{"compound": "the reaction Ir(cyclo[CH2CHCHCHCHCH])* → Ir* + cyclo[CH2CHCHCHCHCH]* on Ir(211)", "method": "harmonic transition-state theory on RPBE//rev-vdW-DF2", "remark": "a lower path, on which other bonds change too, may exist", "log10 k_fwd (s⁻¹) at 200 °C": 2.0, "log10 k_fwd (s⁻¹) at 300 °C": 3.9, "log10 k_fwd (s⁻¹) at 400 °C": 5.3, "log10 kb (s⁻¹ per site, unit coverages) at 300 °C": 4.5}
{"compound": "elementary step C2H5* + O* → CH3CH* + OH* on Rh(111)", "method": "harmonic transition-state theory on RPBE//rev-vdW-DF2", "log10 of the forward reaction rate per site in s⁻¹ at unit coverages and 200 °C": -1.1, "log10 of the forward reaction rate per site in s⁻¹ at unit coverages and 300 °C": 1.3, "log10 of the forward reaction rate per site in s⁻¹ at unit coverages and 400 °C": 3.0, "log10 kb (s⁻¹ per site, unit coverages) at 300 °C": 1.8}